crystal; space group; method; average bond length from Se to its 2 closest atoms [Å]
Se5Te; P1, triclinic; PBE+D3(BJ); 2.498